First-principles data

Crystal; Symmetry; System; Method; Specific surface energy [J m⁻²]
L21 Rh2NiSn(111) surface; -; -; r2SCAN; 1.8
BiSbO4; P21/c; (11-2) surface; r²SCAN+rVV10; 0.9